Calculated properties

(100) HfF₄, ligand transfer F* + WCl6 → Cl* + WFCl5, which hands Cl to a top Hf atom (originally bonded to 6 F), 1.52 nm² supercell | rev-vdW-DF2//r²SCAN+rVV10 (remark: r2SCAN+rVV10 missed its lab check on barriers) | energy barrier from the adsorbed state 0.81 eV | ETS − E_separated reactants 0.17 eV | Ea,rev (from the adsorbed products) 0.74 eV
Nb₄N₃ (I4/mmm), Oᵢ, preferred site, O chemical potential from O₂(g) | r²SCAN+rVV10 on rescaled r²SCAN geometries (remark: not checked against measurements; the lowest interstitial has a host atom off its site, which may take a high barrier to reach; in the undisturbed crystal it would dissolve less, bind to vacancies more strongly and perhaps move faster) | E_sol (no ZPE) -2.78 eV | energy of dissolution (r2SCAN ZPVE included) -2.76 eV
amorphous indium gallium zinc oxide with an atomic ratio of In:Ga:Zn = 10:1:1, Zn atom (bonded to 4 O; 3.71 Å from the defect) at an O vacancy (charge 0; the missing O was bonded to 2 In and 1 Ga; nearest metals In at 1.7 Å, Ga at 1.8 Å, In at 2.6 Å, Zn at 3.7 Å and Ga at 3.8 Å) | HSE06 on r²SCAN geometries (remark: such values missed their lab check; a learned potential made the glass) | ⁶⁷Zn NMR quadrupolar coupling parameter C_Q -26.2 MHz
single vanadium atom on the (111) face of gold | transition-state theory on r²SCAN+rVV10 (remark: this method missed its lab check on barriers; the prefactor is assumed, and may be tenfold off) | site-exchange rate per path with a top-layer atom, 25 °C 4400 s⁻¹ | site-exchange rate per path with a top-layer atom, 100 °C 250000 s⁻¹ | site-exchange rate per path with a top-layer atom, 250 °C 2.6e+07 s⁻¹ | site-exchange rate per path with a top-layer atom, 400 °C 3.4e+08 s⁻¹
cyclo[C(CHCH₃)CHCHCHCH] adsorbed on Ni/Si-terminated NiSi(010) (axes b < a < c) | RPBE//rev-vdW-DF2 (remark: the same calculation in rev-vdW-DF2 missed its lab check) | E_ads (negative if bound) -1.50 eV | E_form using CH₄ gas and H₂ gas as references 7.54 eV
germanium (Fd-3m), ordered alloy formed by replacing 1 out of every 16 Ge atoms with Si, cell formula Ge₁₅Si, SG F-43m, charge 0, shear plane (111), shear direction [11-2], other σij = 0 | r2SCAN | true shear stress at a shear strain of 1.4% 0.66 GPa | true shear stress at a shear strain of 3.5% 1.60 GPa | true shear stress at a shear strain of 7% 2.99 GPa | true shear stress at a shear strain of 10.5% 4.18 GPa | true shear stress at a shear strain of 14% 5.02 GPa | true shear stress at a shear strain of 17.5% 5.68 GPa
the first transition state in the aqueous cleavage of the Si-H bond of Si(OH)3-H by NH2O⁻, 3 further explicit waters, etchant at 1 mol/L, associative path; at this point: Si-O forms | B3LYP-D4/C-PCM | Si–H(leaving group) distance 1.470 Å | unsigned wavenumber of the imaginary mode 118 cm-1 | r(Si–O, forming) 2.407 Å | forming bond–leaving group bond angle 78 degrees
amorphous Ga-Zn oxide (Ga:Zn = 1:1), O atom (bonded to 1 Ga and 3 Zn; 3.74 Å from the defect) at interstitial H (charge -1; as a hydroxyl; nearest metals Zn at 2.4 Å, Zn at 2.5 Å, Ga at 2.6 Å, Ga at 2.7 Å and Zn at 2.7 Å) | HSE06 on r²SCAN geometries (remark: such values missed their lab check; a learned potential made the glass; metals trap two of the electrons; includes a lasting rearrangement of the glass; the sign means little, as η is near 1) | C_Q(¹⁷O) 2.60 MHz
reactant complex (RC) for MoF₅ + HN(CH₃)₂ → Mo(N(CH₃)₂)F₄ + HF (protolysis, gas phase), doublet state | ωB97X-D3(BJ) | entropy relative to the separated reactants at 298 K and 1 bar -181.0 J/(mol K) | net Hirshfeld charge on the first reactant moiety -0.27 e | sum of atomic spin populations over the first reactant 0.98
GaN(0001) surface with 3/4 ML OH and 1/4 ML H₂O atop Ga, after substitution of Cl for 5.7 OH per nm², removal of one surface atom as GaCl3(g), 1.05 nm² supercell | RPBE//r²SCAN+rVV10 (remark: not checked against measurements; a rebuilt layer, which a real surface needn't reach; an upper bound; the polar slab has an unscreened field; the starting surface has a lower form) | E_removal (easiest site found, any ligands from the surface) 4.04 eV
hydroxyl-covered hexagonal La₂O₃(0001) bearing 10.0 OH groups per square nanometer, C atom (bonded to 3 H and C) of intact adsorbed acetic acid, at a coverage of 0.83/nm² | r²SCAN+rVV10 (remark: one of several forms of this termination; the surface is metastable, as it has a lower form; at best metastable, as a reacted form is lower; a bond of the surface opens) | C-H bond distance 1.09 Å | C–C bond length 1.53 Å | Δz above the uppermost heavy atom of the adsorbate-free surface 2.2 Å
reaction cyclo[C(CC)CHCHCHCH]* → CHCHCHCHCCC* on Mo(110) precovered with 10.7 O per nm², supercell area of 1.12 nm² | rev-vdW-DF2 (remark: this method missed its lab check on clean surfaces' barriers; the layer has a lower arrangement that the search missed; the barrier may be far too high, as the path may not begin at the reactant's lowest pose; the layer rearranges into a higher form than its reference, and a lower one may exist) | change in apparent activation energy relative to the clean surface, both measured from the gas phase 2.88 eV
ordered AlSb₀.₇₅As₀.₂₅ (P-43m), Mgᵢ, ordered alloy, chemical potentials referenced to the elemental phases | HSE06 (remark: a lower state may be missing; the guest may have taken a host atom's site; not checked against measurements) | defect formation energy at the valence band maximum (q = 0) 1.15 eV
o-phase Hf₀.₅Zr₀.₅O₂(100) on an amorphous SiO₂ layer, O vacancy with added H (charge +3; 1.4 Å into the amorphous SiO2 from the interface; nearest its centre are H at 0.0 Å, O at 1.0 Å and O at 1.7 Å) in a stack | PBEsol on HSE06 geometries (remark: atoms' shifts narrowly missed their lab check; one small model of the interface; the alloy is an ordered stand-in; includes a wider rearrangement of the stack; atoms move off their sites; the passivant doesn't stay bonded at the defect) | Hf 4f ΔBE due to the defect (initial state, single atom, r = 2.9 Å from the defect centre) 0.89 eV | O 1s ΔBE due to the defect (initial state, single atom, r = 2.9 Å from the defect centre) 0.56 eV | O 1s ΔBE due to the defect (initial state, single atom, r = 3.0 Å from the defect centre) 0.58 eV | initial-state O 1s core-level shift (CLS) in binding energy due to the defect for a single atom at 3.1 Å from its centre (3rd highest in value of 3 inequivalent sites there) 0.58 eV | initial-state O 1s core-level shift (CLS) in binding energy due to the defect for a single atom at 3.1 Å from its centre (2nd highest in value of 3 inequivalent sites there) 0.67 eV | initial-state O 1s BE shift due to the defect for the atom with the highest of 3 distinct values 3.1 Å from its center 0.93 eV
gas-phase oxidative addition Rh(EtCp)(CO) + HF → RhH(EtCp)F(CO) | transition-state theory with Eckart tunneling on PBE0-D3(BJ)//ωB97X-D3(BJ) (remark: the same calculation in ωB97M-V missed its lab check on rates; may be far slower at low pressure) | log10 of the bimolecular rate constant in cm³/(molecule·s) at 100 °C (high-pressure limit) -14.9 | log10 of the bimolecular rate constant in cm³/(molecule·s) at 200 °C (high-pressure limit) -14.6 | log10 of the bimolecular rate constant in cm³/(molecule·s) at 300 °C (high-pressure limit) -14.4 | log10 of the bimolecular rate constant in cm³/(molecule·s) at 400 °C (high-pressure limit) -14.2
gas-phase abstraction Ni(tmeda)Cl₂ + NH₂ → Ni(CH₃N(CH₂)CH₂CH₂N(CH₃)CH₃)Cl₂ + NH₃, tmeda: tetramethylethylenediamine | ωB97M-V//ωB97X-D3(BJ) (remark: this method missed its lab check on transition metals' reaction enthalpies; spin-contaminated) | ΔHr(T = 298 K) -91.8 kJ mol⁻¹ | molar Gibbs energy change on reaction at 100 °C and a pressure of 1 bar -91.1 kJ mol⁻¹ | molar Gibbs energy change on reaction at 200 °C and a pressure of 1 bar -90.8 kJ mol⁻¹ | molar Gibbs energy change on reaction at 300 °C and a pressure of 1 bar -90.4 kJ mol⁻¹ | molar Gibbs energy change on reaction at 400 °C and a pressure of 1 bar -89.9 kJ mol⁻¹
Ru(0001)-(2×2)-O (hcp hollow, 1/4 ML), band of the rock of CH3 bonded to N (mixed with the antisymmetric deformation of CH3 bonded to N; the higher in wavenumber of 2 such; 4 modes per cell) at the reacting site after the step Ti(NMe2)4 → Ti(NMe2)3* + NMe2*, 1.0 nm² surface cell | PBEsol (remark: such values missed their lab check in r2SCAN+rVV10; the product may have lower forms) | intensity-weighted mean harmonic frequency 1212 cm-1
divanadium nitride (P-31m), Oᵢ, alternative low-energy site, O kicks out a host N atom and occupies its site, coordinated by 6 V and 1 N, 0.17 Å from the nearest ideal N position, with host N displaced off-lattice | r2SCAN | q_Bader(O) -1.35 e | O Bader volume 8.3 Å³
O vacancy with 2 N in place of 2 O beside it near the interface of orthorhombic Hf0.5Zr0.5O2(100) on amorphous Al2O3, in the amorphous Al₂O₃, 0.0 Å away from interface 1 | HSE06 (remark: one site in one model; this method missed its lab check) | isotropic hyperfine coupling constant A_iso of the 14N nucleus with the most spin density, charge state +1 20.1 MHz
N₂ molecule at an interstitial site in amorphous InGaZnO with an In:Ga:Zn ratio of 2:1:2 | DD-PBE0 (remark: a learned potential made the glass; not checked against measurements; a lower hop is often missed; one hop doesn't show how mobile it is) | standard deviation across sites next to voids of the minimum single-jump diffusion barrier of N₂ (q = 0) 0.68 eV
F-covered bixbyite Y₂O₃(111) with 3.1 F atoms per nm², ligand transfer F* + Al(CH3)3 → CH3* + AlF(CH3)2, which hands CH3 to a top Y atom (originally bonded to 3 O and 3 F), 1.94 nm² supercell | RPBE//r²SCAN+rVV10 (remark: r2SCAN+rVV10 missed its lab check on barriers; a higher saddle may lie on the way; a lower path may exist; the barrier may be largely the molecule's release from another site; the reagent may bind far more strongly at the surface's O; the saddle may be that of another motion) | energy barrier from the adsorbed state 1.85 eV | overall activation energy with desorption included, taken as the largest climb from any state to a later one 1.85 eV
amorphous indium zinc oxide with an atomic In:Zn ratio of 1:2, In atom (with a share of the trapped electrons; neighbours O at 2.13, 2.16, 2.16, 2.22 and 2.25 Å; nearest metal Zn at 2.88 Å; 2.53 Å from the defect) at interstitial H (charge -1; as a hydroxyl; nearest metals Zn at 2.4 Å, In at 2.5 Å, Zn at 2.6 Å, In at 2.7 Å and Zn at 2.7 Å) | r2SCAN (remark: not checked against measurements; a learned potential made the glass; it may ionize in a larger cell; metals trap two of the electrons, and in HSE06 such forms are almost never as stable as charge +1; without the cell's charged background, about 0.2 eV higher per unit of positive charge; with the core hole its sign may differ) | initial-state In 1s core-level binding energy shift relative to the In average in the defect-free film 0.12 eV | defect-induced initial-state shift in the In 1s binding energy of the same atom 0.48 eV
monoclinic HfO2 (P21/c), Ba on Hf's site next to S on O's site, charge +1, spin 1/2, on the O site with 3 Hf at a mean 2.08 Å, about C1 symmetry, nucleus: S with 2 O at 1.66 to 2.02 Å, 3 Hf at 2.48 to 3.21 Å and 1 Ba at 2.84 Å, part of the defect and with the most spin | PBEsol on HSE06 geometries (remark: this charge is never the stable one) | local spin population from Voronoi analysis 0.450 electrons
amorphous indium gallium zinc oxide with an atomic ratio of In:Ga:Zn = 1:3:6, O atom (bonded to 1 Ga and 2 Zn at 1.82 to 1.93 Å), quenched sample no. 7, free of defects | r²SCAN with semicore states (remark: such values missed their lab check; a learned potential made the glass) | C_Q(¹⁷O) 5.08 MHz
6-layer MoS₂ with AbA BcB CaC AbA CaC BcB stacking, stacking listed bottom to top, anions in uppercase | r²SCAN+rVV10 (remark: not checked against measurements) | avg. ESP at layer 5 atoms minus avg. ESP at layer 4 atoms (bottom-up numbering) 54.5 mV | Δne transferred upwards from layer 4 to layer 5 -1.77 ×10¹² cm⁻² | avg. ESP at layer 6 atoms minus avg. ESP at layer 5 atoms (bottom-up numbering) 46.6 mV | Δne transferred upwards from layer 5 to layer 6 -1.67 ×10¹² cm⁻²
bare β-Si3N4(0001), band of the C-C stretch of CH3 bonded to C (mixed with the N-C stretch of CH2 bonded to C and N; the 3rd highest in wavenumber of 3 such; one mode per cell) at the reacting site after the step Hf(NEtMe)4 → Hf(NEtMe)3* + NEtMe*, 1.5 nm² cell | rev-vdW-DF2 (remark: such values missed their lab check in r2SCAN+rVV10; the product may have lower forms) | wave number (harmonic) 891 cm-1
cubic rocksalt (B1) GaN with lithium and titanium substituting 2.08% and 4.17% of the cations, respectively, no applied stress, one SQS realization with cell contents Ga₄₅Ti₂LiN₄₈ | r²SCAN+rVV10 | mean Bader charge on Ga atoms 1.76 e | mean Bader charge on Li atoms 0.89 e | mean Bader charge on Ti atoms 2.11 e | mean Bader charge on N atoms -1.76 e
interstitial H near the Al₂O₃/In-terminated InP(001) interface, 1.5 Å into the InP from interface 2, the lower cation-terminated (001) face of InP against Al2O3, bonded to 1 P at charge +1, bonded to 2 In at charge -1, Fermi level at the VBM of InP, against H2 molecules | HISS (remark: one site in one model; not checked against measurements) | ΔHf (q = +1) -0.91 eV | ΔHf (q = 0) 1.15 eV | ΔHf (q = -1) 2.90 eV
lone Fe adatom on stepped Cu(111) at the B step (triangular microfacet) | transition-state theory on PBEsol with r²SCAN+rVV10's prefactor (remark: the same calculation in r2SCAN+rVV10 missed its lab check on barriers; only a scale, as the barrier is under 3 kT) | adatom jump rate per path on the terrace at 25 °C 4.2e+11 s⁻¹ | adatom jump rate per path on the terrace at 100 °C 5.8e+11 s⁻¹ | adatom jump rate per path on the terrace at 250 °C 8.4e+11 s⁻¹ | adatom jump rate per path on the terrace at 400 °C 1e+12 s⁻¹
RuAl (Pm-3m), Os migration by the vacancy mechanism, on Al's site, paired with a vacancy of Al | PBEsol on r²SCAN geometries (remark: the same calculation in r2SCAN missed its lab check; an upper bound; a lower path may be missing; the vacancy wasn't relaxed in its final electronic state) | extrinsic diffusion activation energy (fixed vacancy concentration) 3.80 eV
gaseous AlMe2(AsH3), name: (arsine)dimethylaluminium | CCSD(T)//ωB97X-D3(BJ) (remark: not checked against measurements) | EA_ad (anion is a loosely bound fragment complex) 0.83 eV | anion VDE (anion is a weakly bound complex of fragments) 1.33 eV
TMS-silylated amorphous SiO₂ with 2.1 O-SiMe3 and 2.1 OH per nm², O atom (in O2; bonded to O, and to C of the surface) of reacted O2 (turned into CH3O2 (with CH3 from the slab, on Si)), at a coverage of 0.69/nm² | HSE06 ΔSCF on r²SCAN+rVV10 geometries (remark: its lab check passed, but had no case like this; one small patch, and a learned potential made the glass; the surface is metastable, as it has a lower form; other products may be lower; less sure, as electrons probably drifted into a level that the hole pulls down) | BE(O 1s) relative to E_vac of the surface prior to adsorption (single-line experimental calibration) 538.63 eV | O 1s CLS relative to the substrate component 1.09 eV